{"compound": "fluorine-terminated (101) surface of α-cristobalite SiO2 with 4.9 F atoms/nm²", "system": "surface Si atom (bonded to 3 O, and to C of the adsorbate; 1.4 Å below the adsorbate-free surface's top heavy atom) beside reacted CF2 (turned into CF3 (with F from the slab, on Si)), coverage 0.61 per nm²", "method": "r2SCAN+rVV10", "remark": "other products may be lower", "shortest Si-O bond distance [Å]": 1.61, "max. Si-O bond distance [Å]": 1.62, "Si–C bond length to the adsorbate [Å]": 1.91}